Simulation summary

r2SCAN+DMFT at 600 K with a fixed double counting run on Hf₂TaMn₃ (P6₃/mmc), double counting: fixed, bands: r2scan, kelvin: 600 (remark: with mostly assumed scattering) finished: electronic thermal conductivity κe in the paramagnetic state at 600 K from DMFT = 21.4 W/m-K
r²SCAN run on Ti3Pd4Zn4 (Immm) finished: largest site-resolved magnetic moment = 0.43 μB, volume magnetization μ0M = 0.00 T, absolute value of the spin polarization at EF = 0.00 %, energy by which FM order is favored over the best competing order = -7 meV per magnetic atom
r2SCAN+rVV10 run on CaLaGa₂ (Amm2) finished: volume = 26.9 A^3/atom
r²SCAN run on Cs₄FeGa₃S₈ (P1) finished: density = 3.48 g/cm^3, energy relative to competing phases = 33 meV per atom, atomization energy per atom = 3.65 eV/atom
r2SCAN+rVV10 run on ordered Sn₀.₂₅Si₀.₇₅Te (R3m) finished: modulus of elasticity in shear = 27 GPa, Young's modulus = 64 GPa
HSE run on ordered Ga₀.₅Al₀.₅N (P3m1) finished: m*_DOS,h (HSE06) = 2.19 mₑ, p-type Fermi surface complexity factor calculated with the HSE06 hybrid functional = 1.6, smallest principal hole effective mass (HSE06) = 1.30 mₑ, mh* in the heaviest direction (HSE06) = 3.23 mₑ, min[E_VB1(k) − E_VB2(k)] for the top two valence bands near the VBM (HSE06) = 0.01 eV, assured hole Fermi surface complexity factor (HSE06) = 1.6
AMSET (on r2SCAN's bands) run on Y₃Si₅ON₉ (Pbcm), wavelength: 248, thickness: 2000, diameter: 50, bias: 3, gap: HSE06, bands: semilocal finished: electron mobility in the photodiode = 21.7 cm2/V·s, μh (photodiode) = 21.7 cm2/V·s
r2SCAN+U+rVV10 run on Cr₂WO₆ (Pbcn) finished: bulk modulus = 198 GPa